First-principles data

Ga$_5$AlPNAs$_4$ (space group #8) was studied in r2SCAN, where its energy of mixing from Ga5AlN2As4 and Ga5AlP2As4 in the Cm structure equals 22.76 meV/atom.